First-principles data

Compound & Symmetry & Case & Method & Work function Φ [eV] \\
\hline
WTa$_{8}$ & I4/mmm, #139 & (110) surface & r2SCAN+rVV10 & 4.94 \\
Al$_{3}$Ti$_{4}$ & P6/mmm, #191 & (10-12) surface & DFT (r2SCAN) & 4.03 \\